DFT results

| compound | space group | functional | remark | formation enthalpy [eV/atom] | measured |
|---|---|---|---|---|---|
| Ti4Al5 | I4/mmm | r2SCAN | - | -0.40 | - |
| PtSeTe | P3m1 | PBEsol | - | -0.41 | - |
| AuIn6Bi2 | P2/m | HSE06 | doubtful: it includes the strain energy of another functional's geometry | -0.04 | - |
| InAgCa2Se4 | I-42m | r2SCAN | - | -1.25 | - |
| InTlW2O2Br8 | P-1 | LDA | doubtful: it includes the strain energy of another functional's geometry | -1.31 | - |
| Cr3Si-type PtMo3 | - | RPA@r²SCAN | - | -0.11 | - |
| Sc6Sn2O | P-3m1 | PBEsol | - | -1.15 | - |
| Pb4Zn2Ba3 | C2/m | PBEsol | - | -0.44 | - |
| AgInTeSe | I212121 | r2SCAN | - | -0.44 | - |
| silver indium diselenide | R-3m | PET-OMat-S (machine-learned potential) | - | -0.34 | AgInSe2 (I-42d): formation enthalpy = -241.8 kJ/mol |
| Al3PdIr2Zr3 | P-62m | r2SCAN | - | -0.96 | - |
| NbPt2 | I4/mmm | HSE06 | doubtful: it includes the strain energy of another functional's geometry | -0.85 | - |
| AuNdSb2 | P4/nmm | PET-OMat-S (machine-learned potential) | - | -0.71 | - |
| NiIrSi | F-43m | PBEsol | - | -0.55 | - |
| MoNb2HfC4 | C2/m | r2SCAN | - | -0.63 | - |
| Ta5W4Ru | P4/mmm | r2SCAN | - | -0.19 | - |